Computed values

Crystal	System	Functional	Remark	Isotropic hyperfine interaction with the ²⁹Si nucleus [MHz]	²⁹Si dipolar hyperfine coupling T (A∥ = a_iso + 2T) [MHz]
4H-SiC	interstitial Rh atom, 4H polytype, charge +1, spin 1, about C3v symmetry, nucleus: Si with 4 C at 1.79 to 2.04 Å and 1 Rh at 2.17 Å, 2.17 Å from the atom with the most spin, mean of 3 alike	PBEsol on HSE06 geometries	the ground state is unsure; the isotropic part lacks core polarization	0.21	2.39